Simulation summary

At the vdW-DF2 level, PtAgCu2 (P4mm) shows a cell volume per atom of 15.7 Å³/atom.
At the PBEsol level, Mg3P2 (P-3m1) shows a bulk modulus B0 of 64 GPa.
According to LDA, Au3AgZn4 (R-3m) (+3.38% shear strain between [0001] and [11-20]) has an electronic DOS in a window of about ±0.2 eV centered on the Fermi energy of 0.240 states/eV per atom.
According to PBEsol, Ca4AuCu (I422) has a c33 of 48.71 GPa, a c44 of 12.47 GPa, an isotropic Poisson ratio (VRH) of 0.312, an aggregate compressional wave velocity VP of 3.649 km/s, a transverse sound velocity vt of the polycrystalline aggregate of 1.908 km/s and a θD from elastic constants of 209.5 K.
At the PBEsol level, In4S4TeSe (Imm2) (+1.5% shear strain between [010] and [001]) shows a static dielectric constant κ of 8.6.
According to WC, BaRhCoSb2 (I-4m2) has a ΔEf of -0.45 eV/atom.
According to PBEsol, ordered PbGe0.5Sn0.5 (Pmm2) has an electronic DOS in a window of about ±0.2 eV centered on the Fermi energy of 0.249 states/eV per atom.
At the HSE06 level, HfVInC (P-3m1) (remark: doubtful: it includes the strain energy of another functional's geometry) shows a ΔEf of -0.59 eV/atom.